Computed values

Pd3Pb2P (space group P4132), spin-orbit: if heavy by the bands' velocities (r²SCAN, with PBEsol's spin-orbit correction) => r2SCAN plasma energy including any spin-orbit correction 2.19 eV
Sn₃ZnBa (space group I4mm) by the bands' velocities (r²SCAN, with PBEsol's spin-orbit correction) => r2SCAN plasma energy including any spin-orbit correction 5.61 eV
Y₃GeTe₂ (space group Immm) by the bands' velocities (r²SCAN, with PBEsol's spin-orbit correction) => r2SCAN plasma energy including any spin-orbit correction 3.66 eV
Ir₄TaMg₃ (space group P4/mmm) by the bands' velocities (r²SCAN, with PBEsol's spin-orbit correction) => r2SCAN plasma energy including any spin-orbit correction 4.69 eV
SnMg₃Y₄ (space group R3̄m) by the bands' velocities (r²SCAN, with PBEsol's spin-orbit correction) => r2SCAN plasma energy including any spin-orbit correction 2.94 eV
ZnHf₄C₂N (space group R3̄m) by the bands' velocities (r²SCAN, with PBEsol's spin-orbit correction) => r2SCAN plasma energy including any spin-orbit correction 3.08 eV
Hf2NbIn (space group Cmcm), spin-orbit: if heavy by the bands' velocities (r²SCAN, with PBEsol's spin-orbit correction) => r2SCAN plasma energy including any spin-orbit correction 2.72 eV
Pd8In2Te (space group P4/mmm) by the bands' velocities (r²SCAN, with PBEsol's spin-orbit correction) => r2SCAN plasma energy including any spin-orbit correction 3.04 eV